Computed values

| crystal | symmetry | system | method | remark | net spin on the atom (in its Voronoi cell) [electrons] |
|---|---|---|---|---|---|
| o-hafnium oxide | Pca2_1 | H_i–N_O complex, charge -1, spin 1/2, on the O site with 3 Hf at a mean 2.10 Å, about C1 symmetry, nucleus: Hf with 7 O at 2.06 to 2.22 Å, 3.54 Å from the atom with the most spin | PBEsol on HSE06 geometries | this charge is never the stable one; the electron may be partly the host's own | 0.029 |